Compound & Space group & System & Theory & Remark & Phonon thermal conductivity at room temperature with defect-induced force-constant changes but no mass difference [W/mK] \\
\hline
3C-SiC & F-43m & Cr on Si's site, charge +2, no free-carrier scattering, 1e20 defects/cm³ & r2SCAN + T-matrix and Boltzmann transport & this method missed its lab check on dopants that give free carriers; the defect's scattering is probably a little low; may not be converged in the phonon mesh & 355 \\